[HSE] sulvanite-type Cu3VTe4 in P-43m: calculated bandgap energy = 1.15 eV